Q: What does DFT-r2SCAN give for SrPbF$_{4}$ in R$\bar{3}$m, #166?
A: The ΔE$_{f}$ is -3.46 eV per atom.

Q: What does DFT (LDA) give for tetragonal LLTO (LiLaTi$_{2}$O$_{6}$) (remark: doubtful: it includes the strain energy of another functional's geometry)?
A: The ΔE$_{f}$ is -3.34 eV per atom.

Task: estimate the PET-OMAD-S (machine-learned potential) result for Rb$_{2}$Au$_{2}$Ti$_{2}$PN$_{3}$ in Fmm2, #42.
Answer: ΔE$_{f}$ -0.45 eV per atom

Task: estimate the PET-MAD-S 1.6 (machine-learned potential) result for a sheet of SnSSe.
Answer: ΔE$_{f}$ -0.44 eV per atom

Q: What does DFT-r2SCAN give for Li$_{2}$PbTiO$_{4}$ in I$\bar{4}$m2, #119 (remark: doubtful: it includes the strain energy of another functional's geometry)?
A: The ΔE$_{f}$ is -2.19 eV per atom.

Task: estimate the PET-OMAD-S (machine-learned potential) result for delta′-niobium(III) nitride.
Answer: ΔE$_{f}$ -1.34 eV per atom
In experiments on NbN (ε, hexagonal, P63/mmc), the formation enthalpy is -236.6 kJ/mol.

Task: estimate the revPBE+D3(BJ) result for Ga$_{5}$P$_{2}$As$_{3}$ in R3m, #160 (remark: doubtful: it includes the strain energy of another functional's geometry).
Answer: ΔE$_{f}$ -0.31 eV per atom

Task: estimate the r2SCAN+rVV10 result for InAlNBr in R3m, #160 (remark: doubtful: it includes the strain energy of another functional's geometry).
Answer: ΔE$_{f}$ -0.22 eV per atom

Task: estimate the r2SCAN+rVV10 result for Mg$_{2}$InVO$_{6}$ in Cc, #9 (remark: doubtful: it includes the strain energy of another functional's geometry).
Answer: ΔE$_{f}$ -2.50 eV per atom

Task: estimate the MACE-MPA-0 (machine-learned potential) result for KBi$_{2}$TaO$_{6}$ in P4mm, #99.
Answer: ΔE$_{f}$ -1.97 eV per atom

Q: What does PET-MAD-S 1.6 (machine-learned potential) give for PbZnS$_{2}$ in R3m, #160?
A: The ΔE$_{f}$ is -0.71 eV per atom.

Q: What does optB88-vdW give for InBN$_{2}$ in Pmm2, #25 (remark: doubtful: it includes the strain energy of another functional's geometry)?
A: The ΔE$_{f}$ is -0.07 eV per atom.

Q: What does PW91 give for TaSiC2 in P3m1?
A: The ΔE$_{f}$ is -0.03 eV per atom.

Task: estimate the revPBE result for Pb6OS5 in C2/m (remark: doubtful: it includes the strain energy of another functional's geometry).
Answer: ΔE$_{f}$ -0.51 eV per atom

Task: estimate the PET-MAD-S 1.6 (machine-learned potential) result for AgCuSn$_{8}$ in C222, #21.
Answer: ΔE$_{f}$ 0.14 eV per atom

Q: What does rSCAN give for Ti$_{3}$Hf$_{3}$Al$_{2}$C$_{4}$ in P$\bar{3}$m1, #164 (remark: doubtful: it includes the strain energy of another functional's geometry)?
A: The ΔE$_{f}$ is -0.92 eV per atom.

Q: What does PET-MAD-S 1.6 (machine-learned potential) give for TaHf$_{2}$C$_{3}$ in P$\bar{3}$m1, #164?
A: The ΔE$_{f}$ is -1.02 eV per atom.

Q: What does DFT-r2SCAN give for LiCuB$_{2}$C$_{2}$ in P$\bar{3}$m1, #164 (remark: doubtful: it includes the strain energy of another functional's geometry)?
A: The ΔE$_{f}$ is -0.12 eV per atom.

Task: estimate the DFT-PBE result for tetragonal Ba$_{2}$CoSi$_{2}$O$_{7}$ (spins ferromagnetic) (remark: doubtful: it includes the strain energy of another functional's geometry).
Answer: ΔE$_{f}$ -2.53 eV per atom

Task: estimate the DFT (LDA) result for SnGe4Si in C2 (remark: doubtful: it includes the strain energy of another functional's geometry).
Answer: ΔE$_{f}$ 0.13 eV per atom

Q: What does PBE+D3(BJ) give for magnesium aluminium oxide spinel in Fd$\bar{3}$m, #227 (remark: doubtful: it includes the strain energy of another functional's geometry)?
A: The ΔE$_{f}$ is -3.01 eV per atom.
Experiment gives it a formation enthalpy of -3.4053 eV/atom (298 K).

Q: What does PET-OMat-S+D3(BJ) (machine-learned potential) give for Mg$_{5}$SeTe$_{4}$ in I$\bar{4}$, #82?
A: The ΔE$_{f}$ is -0.89 eV per atom.

Task: estimate the r2SCAN+rVV10 result for MgSnO2 in P4/nmm.
Answer: ΔE$_{f}$ -2.01 eV per atom

Q: What does DFT-r2SCAN give for aluminum monophosphide in P6$_{3}$/mmc, #194?
A: The ΔE$_{f}$ is -0.43 eV per atom.
When AlP (cubic, F-43m) is measured, the formation enthalpy is -164.4 kJ/mol (298 K).